Calculated properties

Compound	Space group	Theory	Remark	E − E(Fd3̄m) [meV per atom]
rutile germanium(IV) oxide	P4₂/mnm	SevenNet-0 (machine-learned potential)	-	-115.4
TiS2	P63/mmc	r²SCAN	doubtful: it includes the strain energy of another functional's geometry	156.4
inverse spinel magnesium gallium oxide	Imma	PBEsol+D3	doubtful: it includes the strain energy of another functional's geometry	10.97
MnO₂ (manganese(IV) oxide)	Fm3̄m	DFT-LDA	doubtful	247.7
CdAl	R-3m	rSCAN	doubtful: it includes the strain energy of another functional's geometry	-113.7